interfacial N dangling bond backed by three Ga, with F added, in Si3N4 on the polar faces of GaN, 1.0 Å deep in GaN, interface 2, N-face (000-1) GaN/Si3N4 | r²SCAN (remark: one site in one model; the site was built around H, so may be tight; a lower structure may be missing; a nearby site is lower; a lower state of another sort isn't counted; not checked against measurements) | EB for F relative to F_i 4.9 Å into GaN (EF at GaN VBM, EB > 0 bound): 1.61 eV